Q: What does HISS give for Co on Ti's site in rutile TiO2 (P42/mnm) (net spin 2 μB at charge +1 and 1 μB at charge 0) (remark: one charge is never the lowest (negative U); the same atoms are lower as another defect; a lower electronic state was found; depends on the cell's size; the host also self-traps holes; such values missed their lab check)?
A: The vertical photoionization energy (hole release from charge +1) is 2.71 eV.